{"formula": "beta-SnSe", "sg": "Cmcm", "xc": "HSE", "computed smallest direct gap [eV]": 0.702, "hole mass (harmonic mean over directions) [m_e]": 0.100, "experimental value": "SnSe (Pnma): smallest direct gap 1.3 eV; SnSe (orthorhombic, Pnma): hole mass 0.15 m_e (density-of-states)"}
{"formula": "Ag2SiO3", "sg": "P212121", "case": "under uniaxial strain of -1.6% in the [010] direction", "xc": "r²SCANh", "computed smallest direct gap [eV]": 1.708}
{"formula": "lead mercury sulfide (PbHgS2)", "sg": "P3m1", "case": "at 2 gigapascals", "xc": "SCAN", "computed smallest direct gap [eV]": 1.138}
{"formula": "CsRb3Na2Li2Te4", "sg": "Fmm2", "xc": "HSE", "computed smallest direct gap [eV]": 2.942}